Computed values

Task: estimate the r2SCAN result for Be5Au on AlN(0001).
Answer: interface energy 1.52 J/m²

Q: What does r2SCAN give for the interface between Mg and GaSb(001)?
A: The interface energy is 0.13 J/m².

Task: estimate the r2SCAN result for NbO on Si(001).
Answer: interface energy -0.05 J/m²

Q: What does r2SCAN give for PdSi on Cd2SeTe(110)?
A: The interface energy is 0.60 J/m².